1. α-cristobalite SiO2(101) with 4.9 single silanols per nm², adsorbed product of the step O-WF5* + H2O → O-WF4(OH)* + HF (earlier: WF6 binds at O-H and loses F as HF), coverage 0.61 per nm²: r2SCAN on r2SCAN+rVV10 geometries (remark: the product may have lower forms) adsorbate-induced vacuum level shift relative to the adsorbate-free surface 0.39 eV